Simulation summary

GGA-PBEsol gives AcCd<sub>2</sub>BiO<sub>6</sub> (actinium cadmium bismuth oxide) in R3, No. 146 (R3 atomic arrangement with 40% mixed pairs) an energy relative to the R3 order with 71% unlike pairs of 33.76 meV/atom.